DFT results

GaSr2Si2 in C2/m, monoclinic by DFT (r2SCAN) => Bader volume averaged over Sr sites 20.6 Å3, Bader volume averaged over Ga sites 25.9 Å3, Bader volume averaged over Si sites 30.5 Å3